DFT results

LiLuNiGe (F-43m, no. 216) by DFT-HSE06 -> theoretical smallest direct gap 1.217 eV, hole mass (harmonic mean over directions) 0.213 m_e